Computed values

| crystal | space group | system | functional | remark | result |
|---|---|---|---|---|---|
| wurtzite AlN with Mg on 16.7% of the cation sites and Ti on 16.7% of the cation sites | - | (0001) film at +3% biaxial strain, one quasi-random Al32Mg8Ti8N48 cell | r²SCAN+rVV10 | not checked against measurements | ε_11^S (static, ⊥ c) 9.88; static dielectric constant along c at fixed strain 13.75 |
| atomic bromine adsorbed on molybdenum (110) with iodine preadsorbed at 6.2 atoms/nm² | - | 1.12 nm² cell | optB88-vdW//rev-vdW-DF2 | the same calculation in rev-vdW-DF2 missed its lab check on clean surfaces | adsorption energy (negative values indicate binding) -3.41 eV; ΔE_ads relative to the clean surface (positive = weaker adsorption) 0.61 eV |
| (101) face of alpha-cristobalite SiO2 with 2.4 O-bound trimethylsilyl groups and 2.4 OH groups per square nanometre | - | O atom (in a molecule with no bond to the surface; bonded to C; accepting an H bond from O) of intact adsorbed acetic acid, coverage 0.61 per nm² | HSE06 ΔSCF on r²SCAN+rVV10 geometries | its lab check passed, but had no case like this; one of several forms of this termination; at best metastable, as a reacted form is lower | E_B(O 1s) (adsorbate-free surface E_vac = 0, calibrated to one experimental line) 537.11 eV; O 1s CLS relative to the substrate component -0.12 eV |
| CF4 adsorbed on bare α-Al2O3(0001) | - | coverage 0.73 per nm², intact | r²SCAN+rVV10 | - | shortest bond from adsorbate F to surface Al 2.05 Å; largest C-F bond length change, adsorbed minus free molecule 0.073 Å |
| Ge(SiH3)F2-H (solvent: water) | - | before any attack on the bond shown by the dash | ωB97M-V/SMD//B3LYP-D4 | - | Wiberg bond index of the Ge–H bond to the leaving group 0.91; intrinsic atomic orbital (IAO) charge on the Ge center 1.15 e; leaving H atom charge (IAO) -0.08 e; HOMO energy -10.631 eV; E_LUMO (possibly a diffuse state) 1.048 eV |
| loss of one F atom from adsorbed SiFCH3 to the surface, forming SiCH3* and F*, on Si-terminated Mo3Si(110) | - | - | RPBE//rev-vdW-DF2 | not checked against measurements | ΔE_rxn (species adsorbed separately) -0.11 eV |
| atomic H adsorbed on Al/Ni-terminated NiAl(110) precovered with 7.5 Al(CH3) per nm² | - | 0.94 nm² cell | RPBE//rev-vdW-DF2 | the same calculation in rev-vdW-DF2 missed its lab check on clean surfaces | reaction energy of formation from gaseous H2 0.04 eV; ΔE_ads relative to the clean surface (positive = weaker adsorption) 0.21 eV |
| amorphous gallium-zinc oxide (1:1 Ga:Zn) | - | Ga atom (bonded to 4 O; 3.28 Å from the defect) at interstitial H (charge -1; as H on metal; nearest metals Zn at 1.7 Å, Zn at 1.9 Å, Ga at 2.4 Å, Ga at 3.2 Å and Zn at 3.3 Å) | HSE06 on r²SCAN geometries | such values missed their lab check; a learned potential made the glass; usually not the lowest form at this charge | ⁷¹Ga NMR quadrupolar coupling parameter C_Q 18.4 MHz |
| the reaction Zn(C2H5)2F* + RuF4* → Ru(C2H5)F4* + Zn(C2H5)F* on Ru(0001) | - | - | RPBE//rev-vdW-DF2 | only an estimate, as no saddle converged | E_act vs. separately adsorbed reactants 0.36 eV |
| surface dissociation step RhF4* + * → RhF3* + F* on Al/Rh-terminated RhAl(110) | - | - | rev-vdW-DF2 | further bonds break past the saddle | breaking Rh-F bond distance at the TS 3.02 Å; abs(ν_imag) at the TS, rigid slab 80 cm-1; net QTAIM charge on the adsorbate in the transition state -2.70 e; zero-point energy correction to the forward activation energy -0.04 eV |
| gaseous V(O)Me⁻ | - | anion of: methyloxovanadium | ωB97M-V//ωB97X-D3(BJ) | - | multiplicity of the most stable spin state 4 |
| P21/c HfO2 with 6.25% of the cations replaced by Ce | - | clamped to the polar phase's (111) plane at 0% biaxial strain, in its own lowest orientation, one quasi-random Hf30Ce2O64 cell | r2SCAN | not checked against measurements; the monoclinic phase is strongly distorted | total energy difference with respect to the Pca2_1 ferroelectric film 24.2 meV per formula unit |
| gaseous RhCp⁺ | - | cation of: (cyclopentadienyl)rhodium | ωB97M-V//ωB97X-D3(BJ) | - | multiplicity of the most stable spin state 2 |
| Mo3Al | Pm-3n | interstitial F, another low site, F next to 1 Al and 3 Mo, 1.47 Å from the nearest ideal Al site | r2SCAN | rough, from a coarse k-mesh | defect relaxation volume 11.0 Å^3 |
| interstitial Rh in amorphous HfSiO4 | - | charge 0, mean over cells' lowest sites | r2SCAN | a learned potential made the glass | Bader charge of Rh 0.19 e; net spin moment 1 μB |
| SrPdAs | No. 194 | r2SCAN structure | LAK | - | specific Sharvin conductance, (0001) plane 0.0756 ×10¹⁵ S/m²; specific Sharvin conductance, (10-10) plane 0.501 ×10¹⁵ S/m²; specific Sharvin conductance, (11-20) plane 0.517 ×10¹⁵ S/m²; specific Sharvin conductance, (10-11) plane 0.466 ×10¹⁵ S/m² |
| In-O cleavage by aqueous HO2⁻ (O-O bond preserved) in an In(OH)2(H2O)-OIn(OH)2(H2O) cluster representing In2O3 | - | 3 further explicit waters, etchant at 1 mol/L, a path on which the metal first binds the new group | ωB97M-V/C-PCM//B3LYP-D4 | this method missed its lab check; no saddle was found, so a constrained structure stands in for it; includes the metal's uptake of water; the metal may hold too few waters; forms with a further bridge, which can be much lower, were left out | ΔG_TS1 relative to the sum of the isolated reactants (In–O bond making, T = 25 °C) -82.1 kJ mol⁻¹ |
| P-doped puckered SnSe monolayer, P on the Se sublattice, free-standing | - | - | r²SCAN+rVV10 | depends on the cell's size; not checked against measurements | formation energy when neutral (from black P and solid Se) 1.68 eV |
| CHCHCHC adsorbed on Ni/Si-terminated NiSi(010) (axes b < a < c) | - | - | rev-vdW-DF2 | this method missed its lab check; the surface itself rearranges | E_form using CH4 gas and H2 gas as references 3.82 eV |
| formation of [In(CH5N)(H2O)5]³⁺ from [In(H2O)6]³⁺ and CH5N in water with loss of H2O | - | ligand, in any protonation state: methylamine | LC-ωPBE-D3(BJ)/SMD//B3LYP-D4 with no outer waters | the same calculation in ωB97M-V/SMD missed its lab check; the method's mean absolute error on like measurements is 8.8 log units | decadic logarithm of the complexation constant at 25 °C 7.5 |
| aqueous dissociation ([Fe(C2HO4)(H2O)5]^2+ = [Fe(C2O4)(H2O)4]^+ + H2O + H^+) | - | ligand, in any protonation state: oxalate | PBE0-D3(BJ)/SMD//B3LYP-D4 with 12 explicit outer waters | the same calculation in ωB97M-V/SMD missed its lab check; the method's mean absolute error on like measurements is 2.2 log units | pK_a at 25 °C -3.5 |
| GaAl7N8 | No. 8 | Si_Ga, an ordered alloy | HSE06 | - | nearest-neighbour Si–N distance, charge state +1 1.78 Å; Si displacement from the ideal lattice site, charge state +1 0.00 Å |
| gas-phase dissociative ionization e⁻ + RhCp(CO)(NMe3) → Rh(CO)(NMe3) + Cp⁺ + 2 e⁻ | - | - | r²SCAN-D4//ωB97X-D3(BJ) | not checked against measurements | 0 K thermochemical threshold energy 11.21 eV |
| a-InGaZnO (In:Ga:Zn = 5:1:6) | - | O atom (neighbours Ga at 1.87 Å (which has 4 O), Zn at 2.06 Å (4 O), In at 2.16 Å (6 O), In at 2.26 Å (5 O)), defect-free, quenched sample 2, 1 eV broadening, energy scale calibrated to ZnO's measured peak | LAK with a full core hole on r²SCAN geometries | not checked against measurements; a learned potential made the glass | O K-edge absorption cross section at the 1st of 2 peaks 0.85 Mb; O K-edge absorption cross section at the 2nd of 2 peaks 0.88 Mb |
| boron nitride | No. 216 | H_i, neutral, 1 unpaired electron, 1e20 defects/cm³ | r²SCAN + T-matrix and Boltzmann transport | this method missed its lab check; leaves out scattering by the defect's spin or reorientation | drop in κ_lat at room temperature 34 %; defect contribution to the thermal resistivity at room temperature 0.64 m K/kW |
| cadmium telluride | No. 216 | 1/6[11-2](111) slip, in the glide set | LDA on r²SCAN geometries | not checked against measurements | unstable stacking energy, atoms relaxed only perpendicular to the fault plane 600 mJ/m²; GSFE at full slip (normal relaxation only) 16.4 mJ/m² |
| RuO4 adsorbed on the clean Ir(111) surface | - | coverage 0.98 per nm², reacted: split into RuO3 (on Ir) and O (on Ir), 1 Ru-O bond opened | rev-vdW-DF2 | the same calculation in r2SCAN+rVV10 missed its lab check; other products may be lower | reactive adsorption energy E_ads vs. gas-phase adsorbate (more negative = stronger binding) -3.13 eV |
| zinc-blende AlP | F-43m | vacancy on Al's site, charge -3, no free-carrier scattering, 1e20 defects/cm³ | r²SCAN + T-matrix and Boltzmann transport | this method missed its lab check on dopants that give free carriers; the defect's scattering is probably a little low; the change in the bonds probably reaches beyond the atoms calculated; a lower structure may have been missed; this charge state may not be the stable one | drop in κ_lat at room temperature 58 %; defect contribution to the thermal resistivity at room temperature 13 m K/kW |
| Al(CH3CH(CH2)CH3)2(acac) on Al/Ir-terminated IrAl(110) | - | acac: acetylacetonate | rev-vdW-DF2 | this method missed its lab check on binding energies | harmonic-oscillator adsorption free energy at 10 Pa, 200 °C -0.26 eV; harmonic-oscillator adsorption free energy at 10 Pa, 300 °C 0.10 eV; harmonic-oscillator adsorption free energy at 10 Pa, 400 °C 0.47 eV |
| aqueous half-reaction [VOCl2(OH)(H2O)2] + e⁻ ⇌ [VOCl2(OH)(H2O)]⁻ + H2O | - | - | ωB97M-V/SMD//B3LYP-D4 with no outer waters and a literature proton hydration energy | this method missed its lab check; the method's mean absolute error on like measurements is 0.49 V | standard half-cell reduction potential versus SHE 1.39 V |
| F-terminated Si(100)-(2×1) (one F per dimer atom) | - | etch step (*Si)2(*SiF)SiF + NH3(g) → (*Si)2(*SiF)Si(NH2) + HF(g) (NH3 replacing F), 1.18 nm² cell | HSE06-D3(BJ)//r²SCAN+rVV10 with a ωB97M-V cluster correction | not checked against measurements | ΔE_ads prior to reaction (< 0 when bound) -0.55 eV; energy of the separated products relative to the separated reactants 0.52 eV; energy of the adsorbed products relative to the separated reactants -0.01 eV; desorption energy of the gas-phase product 0.52 eV |
| Cu in place of one Si atom 4.5 Å below the Si-terminated hexagonal MoSi2(10-11) surface | - | - | BEEF-vdW on rescaled rev-vdW-DF2 geometries | the same calculation in rev-vdW-DF2 missed its lab check on pure metals | substitutional energy of Cu at the Si site (μ_Cu and μ_Si from the pure solids) 1.18 eV |